Computed values

We ran MS1 on a neutral Rb interstitial in RbGeSbBr6 (P312) (27-atom cell, from the pure elements) (remark: doubtful: it includes the strain energy of another functional's geometry) and found that its defect formation energy is -1.00 eV.
When the point defect Rb$_{\mathrm{Cs}}^{0}$ in ordered Cs$_{0.5}$Rb$_{0.5}$MgBi (P4mm) (48-atom cell, μ$_{i}$ = μ$_{i}$(pure element)) is calculated with r2SCAN+D4 (remark: doubtful: it includes the strain energy of another functional's geometry), the defect formation energy is 0.06 eV.